Computed values

We ran DFT-r2SCAN on LiLaMgAu in F-43m and found that its volume is 23 Å³/atom.
We ran DFT-r2SCAN on K2TlYO4 in P2/m and found that its volume is 16 Å³/atom.